Computed values

We ran optB86b-vdW on Sn(NH2)Br [Immm] and found that its net magnetic moment μ is 0.00 Bohr magnetons per atom.